DFT results

According to r2SCAN, NaInF4 (P3) has a bulk modulus of 95 GPa.